Simulation summary

Calculations on the gas-phase reaction Al(CH3CH(CH2)CH3)2Cl → Al(CH3CH(CH2)CH3)Cl + CH3CH(CH2)CH3 with r2SCAN+rVV10//PBE0-D3(BJ) (remark: not checked against measurements) yield a molar enthalpy of reaction at 298 K of 299.9 kJ mol⁻¹.
Calculations on a gallium-on-nitrogen antisite (Ga_N) in gallium nitride (charge -1, spin 1/2, about Cs symmetry, nucleus: Ga with 3 N at 1.97 to 1.98 Å and 1 Ga at 2.20 Å, 2.2 Å from the atom with the most spin) with DD-PBE0 on HSE06 geometries yield a ⁶⁹Ga quadrupolar coupling constant C_Q of -27.2 MHz and a Voronoi atomic spin population ρ of 0.013 electrons.